First-principles data

| Compound | System | Theory | Remark | Result |
|---|---|---|---|---|
| α-cristobalite SiO2(101) surface with 4.9 single silanol groups per nm² | band of the umbrella of CH3 bonded to N (mixed with the antisymmetric deformation of CH3 bonded to N; 7 modes per cell) at the reacting site after the step Hf-O-H* + Zr(NMe2)4 → Hf-O-Zr(NMe2)3* + HNMe2 (earlier: HfCl4 binds at O-H and loses Cl as HCl, then H2O replaces the grafted group's Cl with OH, releasing HCl (three times)), 1.6 nm² cell | r²SCAN+rVV10 | such values missed their lab check in r2SCAN+rVV10; the product may have lower forms | harmonic wavenumber of the lowest mode in the band 1418 cm⁻¹; ω_harm (highest mode of the band) 1456 cm⁻¹ |
| AlN(10-10) surface with each top-layer Al capped by one OH and each top-layer N by one H | band of the rock of CH3 bonded to N (mixed with the antisymmetric N-C stretch of CH3 bonded to N; the 3rd highest in wavenumber of 3 such; 6 modes per cell) at the reacting site after the step O-H* + Hf(NMe2)4 → O-Hf(NMe2)3* + HNMe2, 0.9 nm² cell | r²SCAN+rVV10 | noisy force constants; the product may have lower forms | harmonic wavenumber of the lowest mode in the band 1078 cm⁻¹; ω_harm (highest mode of the band) 1101 cm⁻¹ |
| bare Co(0001) | band of the C-C stretch of CH bonded to two C (mixed with the bend of CH bonded to two C and Co; the highest in wavenumber of 4 such; 2 modes per cell) at the reacting site after the step aniline → NHPh* + H* (aniline dissociates at a bond to H), 0.8 nm² cell | r²SCAN+rVV10 | such values missed their lab check in r2SCAN+rVV10; the product may have lower forms | harmonic wavenumber of the lowest mode in the band 1439 cm⁻¹; ω_harm (highest mode of the band) 1457 cm⁻¹ |
| clean Ge(001)-(2×1) surface | band of the antisymmetric C-H stretch of CH3 bonded to Si (2 modes per cell) at the reacting site after the step SiH3CH3(g) → SiH2CH3* + H* (at the two atoms of one dimer (bare Ge and bare Ge)), 2.6 nm² cell | r²SCAN+rVV10 | the product may have lower forms | harmonic wavenumber of the lowest mode in the band 3092 cm⁻¹; ω_harm (highest mode of the band) 3101 cm⁻¹ |
| H-saturated Si(100)-2×1 (two H per dimer, one on each Si) | band of the antisymmetric deformation of CH3 bonded to C (mixed with the C-O stretch of O bonded to C and Ir; 9 modes per cell) at the reacting site after the step Si-H* + Ir(acac)3 → Si-Ir(acac)2* + Hacac, 1.2 nm² cell | r²SCAN+rVV10 | the product may have lower forms | harmonic wavenumber of the lowest mode in the band 1427 cm⁻¹; ω_harm (highest mode of the band) 1483 cm⁻¹ |
| β-Si3N4(0001) with 6.0 NH2 and 6.0 NH per nm² | band of the scissor of NH2 bonded to Hf (mixed with the scissor of NH2 bonded to Hf and Si; 2 modes per cell) at the reacting site after the step N-HfCl(NH2)2* + NH3 → N-Hf(NH2)3* + HCl (earlier: HfCl4 binds at N-H and loses Cl as HCl, then NH3 replaces the grafted group's Cl with NH2, releasing HCl (twice)), 1.5 nm² cell | r²SCAN+rVV10 | such values missed their lab check in r2SCAN+rVV10; the product may have lower forms | harmonic wavenumber of the lowest mode in the band 1534 cm⁻¹; ω_harm (highest mode of the band) 1539 cm⁻¹ |
| bare Rh(111) surface | band of the in-plane vibration of H bonded to three Rh (8 modes per cell) at the reacting site after the step SiH3* → SiH2* + H* (earlier: SiH4 dissociates at its bond to H), 1.0 nm² cell | r²SCAN+rVV10 | such values missed their lab check in r2SCAN+rVV10; two H had left the Si atom beforehand, which the equation doesn't show; the product may have lower forms | harmonic wavenumber of the lowest mode in the band 740 cm⁻¹; ω_harm (highest mode of the band) 830 cm⁻¹ |
| amorphous InGaZnO4 surface with 6.9 OH groups per nm² | band of the symmetric C-H stretch of CH3 bonded to Al (2 modes per cell) at the reacting site after the step O-H* + AlMe3 → O-AlMe2* + CH4, 1.2 nm² cell | r²SCAN+rVV10 | such values missed their lab check in r2SCAN+rVV10; one small patch, and a learned potential made the glass; the product may have lower forms | harmonic wavenumber of the lowest mode in the band 2975 cm⁻¹; ω_harm (highest mode of the band) 2985 cm⁻¹; harmonic wavenumber for polarization perpendicular to the surface 2985 cm⁻¹; harmonic vibrational frequency (E ∥ surface) 2978 cm⁻¹ |
| bare Mo(110) surface | band of the antisymmetric C-H stretch of CH3 bonded to Al (2 modes per cell) at the reacting site after the step AlMe3 → AlMe2* + Me*, 1.1 nm² cell | r²SCAN+rVV10 | such values missed their lab check in r2SCAN+rVV10; the product may have lower forms | harmonic wavenumber of the lowest mode in the band 3079 cm⁻¹; ω_harm (highest mode of the band) 3097 cm⁻¹ |
| diamond(111), with one H on each top C atom | band of the torsion of CH3 bonded to N (the higher in wavenumber of 2 such; 3 modes per cell) at the reacting site after the step C-H* + Hf(NMe2)4 → C-Hf(NMe2)3* + HNMe2, 0.9 nm² cell | r²SCAN+rVV10 | the product may have lower forms | harmonic wavenumber of the lowest mode in the band 366 cm⁻¹; ω_harm (highest mode of the band) 378 cm⁻¹; harmonic wavenumber for polarization perpendicular to the surface 366 cm⁻¹; harmonic vibrational frequency (E ∥ surface) 377 cm⁻¹ |
| TiN(111) terminated by a full O layer in the next N positions, with H bound to one O in three | band of the antisymmetric deformation of CH3 bonded to Si (6 modes per cell) at the reacting site after the step O-H* + SiMe3(NMe2) → O-SiMe3* + HNMe2, 0.9 nm² cell | r²SCAN+rVV10 | such values missed their lab check in r2SCAN+rVV10; an idealized termination; the product may have lower forms | harmonic wavenumber of the lowest mode in the band 1418 cm⁻¹; ω_harm (highest mode of the band) 1467 cm⁻¹ |
| (2×2)-O/Ru(0001), 0.25 ML in hcp hollow sites | band of the rock of CH3 bonded to N (mixed with the antisymmetric N-C stretch of CH3 bonded to N; the lower in wavenumber of 2 such; 12 modes per cell) at the reacting site after the step Ti(NMe2)4 → Ti(NMe2)3* + NMe2*, 1.0 nm² cell | r²SCAN+rVV10 | such values missed their lab check in r2SCAN+rVV10; the product may have lower forms | harmonic wavenumber of the lowest mode in the band 1065 cm⁻¹; ω_harm (highest mode of the band) 1150 cm⁻¹ |
| bare α-Al2O3(0001) | band of the umbrella of CH3 bonded to N (3 modes per cell) at the reacting site after the step SiMe2(NMe2)2 → SiMe2(NMe2)* + NMe2*, 1.4 nm² cell | r²SCAN+rVV10 | such values missed their lab check in r2SCAN+rVV10; other bonds also changed, which the equation doesn't show; the product may have lower forms | harmonic wavenumber of the lowest mode in the band 1418 cm⁻¹; ω_harm (highest mode of the band) 1453 cm⁻¹ |
| bare Al(111) surface | band of the skeletal bend at C bonded to three C and Ru (the lower in wavenumber of 2 such; 2 modes per cell) at the reacting site after the step Ru(dmbd)(CO)3 → Ru(dmbd)(CO)2* + CO* (dmbd = 2,3-dimethylbutadiene), 1.1 nm² cell | r²SCAN+rVV10 | such values missed their lab check in r2SCAN+rVV10; the product may have lower forms | harmonic wavenumber of the lowest mode in the band 411 cm⁻¹; ω_harm (highest mode of the band) 439 cm⁻¹ |
| bare Ir(111) surface | band of the scissor of NH2 bonded to two Ir (2 modes per cell) at the reacting site after the step N2H4 → NH2* + NH2* (N2H4 dissociates at its N-N bond), 1.0 nm² cell | r²SCAN+rVV10 | such values missed their lab check in r2SCAN+rVV10; the product may have lower forms | harmonic wavenumber of the lowest mode in the band 1525 cm⁻¹; ω_harm (highest mode of the band) 1531 cm⁻¹ |
| amorphous HfO2 surface with 6.7 OH groups per nm² | band of the antisymmetric Si-C stretch of CH3 bonded to Si (mixed with the rock of CH3 bonded to Si; 2 modes per cell) at the reacting site after the step O-H* + SiMe3(NMe2) → O-SiMe3* + HNMe2, 1.2 nm² cell | r²SCAN+rVV10 | such values missed their lab check in r2SCAN+rVV10; one small patch, and a learned potential made the glass; the product may have lower forms | harmonic wavenumber of the lowest mode in the band 674 cm⁻¹; ω_harm (highest mode of the band) 683 cm⁻¹ |